Compound, Symmetry, Theory, Result, experiment
2H-WS2, -, rev-vdW-DF2, density 7.601 g/cm³; mean distance to the nearest neighbour 2.418 Å; lattice constant a 3.173 Å; lattice constant c 12.43 Å; mean distance from the S site to its 3 nearest neighbours 2.418 Å, "density = 7.4 g/cm³, a = 3.153, c = 12.323 Å (2H)"
Li2TaPO6, R-3, DFT-LDA, computed smallest direct gap 3.676 eV, -